DFT results

Within HSE06 ΔSCF on r2SCAN+rVV10 geometries, a surface Al atom (bonded to 3 O, and to C of the adsorbate; 0.5 Å above the adsorbate-free surface's top heavy atom) beside intact adsorbed C2H2 on clean (0001)-oriented α-Al2O3 surface (adsorbed at an areal density of 0.73/nm²) is found to have an Al 2p3/2 chemical shift referenced to the substrate's own Al 2p3/2 line of -0.51 eV.